Calculated properties

Task: estimate the G0W0@ωB97X-D3(BJ)//ωB97X-D3(BJ) result for gaseous AlH3(NCMe) (name: (acetonitrile)trihydridoaluminium) (remark: not checked against measurements).
Answer: BE of occupied level 2 (levels counted from the highest, degeneracies grouped) 12.5 eV, BE of occupied level 3 (levels counted from the highest, degeneracies grouped) 14.3 eV, BE of occupied level 4 (levels counted from the highest, degeneracies grouped) 17.2 eV, BE of occupied level 5 (levels counted from the highest, degeneracies grouped) 17.5 eV, BE of occupied level 6 (levels counted from the highest, degeneracies grouped) 19.0 eV and BE of occupied level 7 (levels counted from the highest, degeneracies grouped) 26.4 eV

Task: estimate the G0W0@ωB97X-D3(BJ)//ωB97X-D3(BJ) result for gaseous ZnH(NEt2) (name: (diethylamido)hydridozinc) (remark: not checked against measurements).
Answer: BE of occupied level 2 (levels counted from the highest, degeneracies grouped) 10.7 eV, BE of occupied level 3 (levels counted from the highest, degeneracies grouped) 11.9 eV, BE of occupied level 4 (levels counted from the highest, degeneracies grouped) 12.1 eV, BE of occupied level 5 (levels counted from the highest, degeneracies grouped) 12.3 eV, BE of occupied level 6 (levels counted from the highest, degeneracies grouped) 13.2 eV and BE of occupied level 7 (levels counted from the highest, degeneracies grouped) 13.8 eV

Task: estimate the G0W0@ωB97X-D3(BJ)//ωB97X-D3(BJ) result for gaseous SnH3(NH2) (name: amidotrihydridotin) (remark: not checked against measurements).
Answer: BE of occupied level 2 (levels counted from the highest, degeneracies grouped) 11.9 eV, BE of occupied level 3 (levels counted from the highest, degeneracies grouped) 11.9 eV, BE of occupied level 4 (levels counted from the highest, degeneracies grouped) 12.9 eV, BE of occupied level 5 (levels counted from the highest, degeneracies grouped) 16.2 eV, BE of occupied level 6 (levels counted from the highest, degeneracies grouped) 17.2 eV and BE of occupied level 7 (levels counted from the highest, degeneracies grouped) 26.2 eV

Task: estimate the G0W0@ωB97X-D3(BJ)//ωB97X-D3(BJ) result for gaseous GaMe2(O2CH) (name: (formato)dimethylgallium) (remark: not checked against measurements).
Answer: BE of occupied level 2 (levels counted from the highest, degeneracies grouped) 11.3 eV, BE of occupied level 3 (levels counted from the highest, degeneracies grouped) 11.7 eV, BE of occupied level 4 (levels counted from the highest, degeneracies grouped) 14.1 eV, BE of occupied level 5 (levels counted from the highest, degeneracies grouped) 14.4 eV, BE of occupied level 6 (levels counted from the highest, degeneracies grouped) 15.6 eV and BE of occupied level 7 (levels counted from the highest, degeneracies grouped) 16.4 eV

Q: What does G0W0@ωB97X-D3(BJ)//ωB97X-D3(BJ) give for gaseous AlMe2(NSi2H6) (name: (disilylamido)dimethylaluminium) (remark: not checked against measurements)?
A: The BE of occupied level 2 (levels counted from the highest, degeneracies grouped) is 10.4 eV, the BE of occupied level 3 (levels counted from the highest, degeneracies grouped) is 11.3 eV, the BE of occupied level 4 (levels counted from the highest, degeneracies grouped) is 11.9 eV, the BE of occupied level 5 (levels counted from the highest, degeneracies grouped) is 12.4 eV, the BE of occupied level 6 (levels counted from the highest, degeneracies grouped) is 12.6 eV and the BE of occupied level 7 (levels counted from the highest, degeneracies grouped) is 13.2 eV.